Calculated properties

Crystal; Space group; Case; Method; Remark; Result
Cu11Mn13O32; C2/m; -; r2SCAN+U; -; "shear modulus 55 GPa; elastic modulus 149 GPa"
La2Mo2O9(100) surface; P1; -; DFT-r2SCAN; -; surface energy γ 0.60 J/m2
Co6Zn2CN; P4/mmm; -; DFT-r2SCAN; -; V/N 10.3 Å³ per atom
Hf8Sn7O28(CO4); Fmmm; (111)-oriented surface; DFT-r2SCAN; perhaps lowered by a distortion; surface energy γ 0.71 J/m2